Calculated properties

Calculations on Na2LiAs in P63/mmc with LDA (VWN) yield a harmonic mean of the directional hole effective masses of 0.226 m₀. Calculations on ordered CaMgSe<sub>0.25</sub>S<sub>0.25</sub>Te<sub>1.5</sub> in Pm with PBEsol yield a harmonic mean of the directional hole effective masses of 0.361 m₀ and a highest phonon frequency at q = 0 for the cell used in the calculation of 311.9 cm-1. With EV93, we obtain for MgCaLi<sub>2</sub>Cl<sub>6</sub> in R3 a harmonic mean of the directional hole effective masses of 1.471 m₀. Calculations on CdZn4S4Se in R3m with PBEsol yield a harmonic mean of the directional hole effective masses of 0.397 m₀. Calculations on AlGa<sub>4</sub>In<sub>2</sub>N<sub>7</sub> in Imm2 with BEEF-vdW yield a harmonic mean of the directional hole effective masses of 0.432 m₀. With PBEsol+D3, we obtain for RbAgH2Br4 in I222 (remark: doubtful) a harmonic mean of the directional hole effective masses of 1.529 m₀. Calculations on GaAl<sub>3</sub>In<sub>3</sub>SbAs<sub>6</sub> in Cm with HSE06 yield a harmonic mean of the directional hole effective masses of 0.312 m₀ and a mixing enthalpy with respect to Cm In<sub>3</sub>Ga<sub>4</sub>SbAs<sub>6</sub> and Cm In<sub>3</sub>Al<sub>4</sub>SbAs<sub>6</sub> of -2.747 meV atom⁻¹. With PBEsol, we obtain for BaLa2HfO6 in R3 a harmonic mean of the directional hole effective masses of 1.631 m₀, a polycrystalline shear modulus in the Voigt-Reuss-Hill approximation of 38.15 GPa, a Young's modulus E in the Hill approximation of 102.2 GPa, a C11 of 208.0 GPa and a C12 of 123.2 GPa. Calculations on Na2ScCl5 in No. 123 with SCAN+rVV10 (remark: doubtful) yield a harmonic mean of the directional hole effective masses of 1.330 m₀. With rVV10, we obtain for PbSnCl<sub>2</sub>I<sub>2</sub> in P-1 (remark: doubtful: it relaxed to a cell whose proportions differ from the given one's by over 8%) a harmonic mean of the directional hole effective masses of 1.683 m₀, a polycrystalline shear modulus in the Voigt-Reuss-Hill approximation of 5.23 GPa, a Young's modulus E in the Hill approximation of 14.46 GPa, a highest phonon frequency at q = 0 for the cell used in the calculation of 186.8 cm-1, a mixing enthalpy with respect to C2/m PbClI and C2/m SnClI of -0.099 meV atom⁻¹ and a ν<sub>H</sub> of 0.382. With r²SCAN+rVV10, we obtain for PbMgS<sub>2</sub> in P6<sub>3</sub>mc a harmonic mean of the directional hole effective masses of 0.919 m₀. With r2SCAN, we obtain for RbIn2ClBr2 in I4/mmm a harmonic mean of the directional hole effective masses of 0.429 m₀. With TASK, we obtain for Hf<sub>2</sub>KN<sub>3</sub> in P-3m1 a harmonic mean of the directional hole effective masses of 0.483 m₀. Calculations on SnMgF<sub>6</sub> in Fm-3m with PBEsol (remark: doubtful) yield a harmonic mean of the directional hole effective masses of 2.806 m₀. Calculations on Rb<sub>3</sub>ICl<sub>2</sub>F<sub>6</sub> in C2/m with PBEsol (remark: doubtful) yield a harmonic mean of the directional hole effective masses of 8.908 m₀. With r2SCAN, we obtain for KBrF2 in R-3m a harmonic mean of the directional hole effective masses of 2.244 m₀. Calculations on BiSb<sub>3</sub>Te<sub>4</sub>I<sub>4</sub> in P3m1 with MS1 yield a harmonic mean of the directional hole effective masses of 0.622 m₀. Calculations on GaAg<sub>2</sub>BSe<sub>4</sub> in I-4 with PBEsol (remark: doubtful) yield a harmonic mean of the directional hole effective masses of 0.638 m₀. With PBEsol, we obtain for Au<sub>2</sub>HPS<sub>4</sub> in P1 (remark: doubtful) a harmonic mean of the directional hole effective masses of 0.949 m₀. With PBEsol, we obtain for SrSbNO2 in Ima2 (remark: doubtful) a harmonic mean of the directional hole effective masses of 1.252 m₀. With HSE06, we obtain for ordered Al<sub>0.5</sub>In<sub>0.5</sub>As<sub>0.25</sub>Sb<sub>0.75</sub> in C2 a harmonic mean of the directional hole effective masses of 0.147 m₀ and a mixing enthalpy with respect to I-42m In<sub>4</sub>AsSb<sub>3</sub> and I-42m Al<sub>4</sub>AsSb<sub>3</sub> of 1.386 meV atom⁻¹. With r²SCAN+rVV10, we obtain for Ta3Mn3Ir3Al2Tl in Imm2 a harmonic mean of the directional hole effective masses of 0.391 m₀ and a mixing enthalpy with respect to F-43m TaMnIrAl and F-43m TaMnIrTl of 7.152 meV atom⁻¹. Calculations on Ca2SnSe3 in P-3m1 with LDA yield a harmonic mean of the directional hole effective masses of 0.333 m₀. Calculations on Rb2BaThS4 in P2/m with r2SCAN (remark: doubtful) yield a harmonic mean of the directional hole effective masses of 1.115 m₀.